First-principles data

Within rev-vdW-DF2, AlH3(N(CH3)3) adsorbed on Mo(110) precovered with 5.3 Br per nm² (1.12 nm² surface supercell) (remark: the layer rearranges into a higher form than its reference, and a lower one may exist; it may split as it lands) is found to have a shortest bond from adsorbate Al to surface Mo of 2.60 Å, a shortest bond from adsorbate H to surface Mo of 1.86 Å, a Al-N bond length within the adsorbate of 2.02 Å, a C-N bond length within the adsorbate of 1.49 Å and a longest Al-H bond length within the adsorbate of 1.78 Å.